formula  system  theory  remark  result
layer of adsorbed C atoms on Ni/Si-terminated NiSi(010) (lattice parameters b < a < c)  simulation cell of 1.16 nm² in the surface plane  rev-vdW-DF2  not checked against measurements; the surface itself rearranges; at best metastable in rev-vdW-DF2  average formation energy per adsorbed species at 12.1 per square nanometre, relative to CH$_{4}$ and H$_{2}$ in the gas phase 2.54 eV; average formation energy per adsorbed species at 13.9 per square nanometre, relative to CH$_{4}$ and H$_{2}$ in the gas phase 2.69 eV
gaseous PdF2  -  r2SCAN-D4//PBE0-D3(BJ)  spin-orbit coupling is treated only roughly; a ground state's spin is unsure  broken-symmetry singlet–triplet energy difference, E(BS singlet) − E(triplet) 13.5 kJ/mol